Simulation summary

## tetragonal V₇Ir [I4/mmm]
PET-OMat-S (machine-learned potential) results
formation energy: -0.28 eV per atom

## cubic ScAgCd₂ [Fm3̄m], -0.8% biaxial strain parallel to (111)
SevenNet-l3i5 (machine-learned potential) results
lowest optical phonon at the zone centre (negative if imaginary): 85.74 cm⁻¹

## orthorhombic Al₄GaP₃Se₃ [Pmm2]
HSE06 hybrid DFT results
formation energy: -0.80 eV per atom

## monoclinic SrV₂O₆ [C2/m], using the BaV₂O₆ cell parameters
r2SCAN meta-GGA results
calculated band gap: 3.21 eV

## cubic In₄Sn₄BiSb₃ [P4̄3m]
r2SCAN+rVV10+SOC results
volume: 32.1 Å³ per atom

## monoclinic ZrGeO₄ [C2/m]
HSE06 hybrid DFT results
calculated band gap: 5.67 eV

## orthorhombic Cd₂GaPN₄ [Pmn2₁]
PET-OMat-S (machine-learned potential) results
remark: without LO-TO splitting
highest zone-center phonon frequency: 889 cm⁻¹

## trigonal ordered Sc₀.₂₅Ga₀.₅Al₀.₂₅N [P3m1]
PET-OMat-S (machine-learned potential) results
bulk modulus: 158 GPa

## orthorhombic ordered CdBeS₁.₅Se₀.₅ [Amm2], P = 5 GPa
r2SCAN meta-GGA results
volume: 18.9 Å³ per atom

## BaHgAsH [P4/nmm], -1.5% biaxial strain in the (001) plane
HSE06 hybrid DFT results
remark: doubtful: it relaxed to a cell whose proportions differ from the given one's by over 8%
energy relative to the unstrained cell: 2.182 meV/atom
mean in-plane stress, positive in tension: -1.090 GPa

## rhombohedral BeMg₃S₂Te₂ [R3m]
DFT (PBEsol) results
elastic constant C13: 31.91 GPa
elastic constant C33: 91.61 GPa
elastic constant C44: 11.68 GPa
Poisson's ratio (Hill average): 0.345
longitudinal speed of sound in a polycrystal: 4.673 km/s
transverse speed of sound in a polycrystal: 2.275 km/s

## orthorhombic SnO [Pmn2₁], +2.25% shear, axes [100] and [010]
DFT-LDA results
calculated band gap: 1.21 eV
experiment: unstrained SnO (P4/nmm): band gap = 0.7 eV (indirect, optical absorption)

## orthorhombic Zn₃Cd₂In₂S₈ [F222], -3.6% biaxial strain parallel to (001)
HSE06 hybrid DFT results
remark: without LO-TO splitting
highest zone-center phonon frequency: 347 cm⁻¹

## NaO3At [R3c]
HSE06 hybrid DFT results
highest zone-centre vibration of the computed cell: 748.1 cm⁻¹

## tetragonal La₂PtCuC [P4/mmm]
optB88-vdW results
remark: doubtful: it includes the strain energy of another functional's geometry
formation energy: -0.43 eV per atom

## rhombohedral ordered RhBiSe₀.₇₅S₀.₂₅ [R3]
HSE06 hybrid DFT results
calculated band gap: 0.74 eV

## delta-YH2 [Fm-3m]
DFT (PBEsol) results
electron-phonon coupling constant λ: 0.236
electrons' mean free path at 300 K: 11.69 nm

## rhombohedral Y₂SH₄ [R3̄m]
r2SCAN-L results
volume: 11.8 Å³ per atom

## orthorhombic RbCu₂VS₄ [Ama2], +6.75% shear, axes [100] and [010]
MACE-MPA-0 (machine-learned potential) results
lowest optical phonon at the zone centre (negative if imaginary): 37.40 cm⁻¹

## rhombohedral Cd₂Zn₃Al [R3̄m]
PET-MAD-S 1.6 (machine-learned potential) results
remark: without LO-TO splitting
highest zone-center phonon frequency: 304 cm⁻¹

## orthorhombic ordered Ge₀.₅Si₀.₅O₂ [Cmmm], P = 16 GPa
HSE06 hybrid DFT results
calculated band gap: 6.04 eV

## monoclinic BaSr₂Au₃O₆ [C2/m]
DFT (PBEsol) results
density of states within about 0.4 eV of the Fermi level: 1.084 states/eV per atom
shear modulus (Hill average): 13.21 GPa
Young's modulus (Hill average): 36.83 GPa
highest zone-centre vibration of the computed cell: 674.9 cm⁻¹
energy of mixing from BaAuO2 and SrAuO2 in the R-3m structure: 1.800 meV/atom
Poisson's ratio (Hill average): 0.394

## monoclinic Sn₂TiSe₄Te₂ [C2/m], P = 4.5 GPa
rVV10 results
lowest optical phonon at the zone centre (negative if imaginary): 41.12 cm⁻¹

## tetragonal ordered In₀.₅Ga₀.₂₅Al₀.₂₅N [P4̄2m], -2% biaxial strain parallel to (001)
PET-OMat-S (machine-learned potential) results
energy relative to the unstrained cell: 7.044 meV/atom
mean in-plane stress, positive in tension: -4.265 GPa